Simulation summary

| formula | space group | case | theory | average nearest-neighbour interatomic distance [Å] | z_max − z_min of the slab's atomic positions [Å] | minimum interatomic distance [Å] |
|---|---|---|---|---|---|---|
| Ag3CuIn3 | P63/mmc | (10-11) surface, 7.6 Å film | r²SCAN | 2.687 | 6.797 | 2.628 |
| Y6Ru5Ag | Immm | (001) surface, 14.3 Å film | r²SCAN | 2.887 | 12.26 | 2.796 |